DFT results

crystal, symmetry, case, method, remark, net spin within the atom's Voronoi cell [electrons]
diamond cubic Si, Fd-3m, "Co on Si's site, charge 0, spin 1/2, about C3v symmetry, nucleus: Si with 4 Si at 2.36 to 2.38 Å, 5.92 Å from the atom with the most spin, mean of 6 alike", r2SCAN on HSE06 geometries, not fully relaxed; may be spin-contaminated, -0.010
beta-Si3N4, -, "Cr substitutional on Si, charge +1, spin 1/2, about Cs symmetry, nucleus: Si with 4 N at 1.72 to 1.76 Å, 3.04 Å from the atom with the most spin, mean of 3 alike", PBEsol on HSE06 geometries, -, 0.008
monoclinic HfO2, -, "pair made of an O monovacancy and an O monovacancy, charge -1, spin 1/2, on the O site with 4 Hf at a mean 2.20 Å and the O site with 4 Hf at a mean 2.20 Å, about Ci symmetry, nucleus: Hf with 5 O at 2.05 to 2.25 Å, with the most spin, mean of 2 alike", DD-PBE0 on HSE06 geometries, -, 0.273
4H-SiC, P63mc, "pair made of a C monovacancy and a Si monovacancy, 4H polytype, charge 0, spin 1, on the hexagonal site of Si and the quasi-cubic site of C, about Cs symmetry, nucleus: Si with 4 C at 1.83 to 1.90 Å, 1.83 Å from the atom with the most spin, mean of 2 alike", PBEsol on HSE06 geometries, the ground state is unsure, 0.014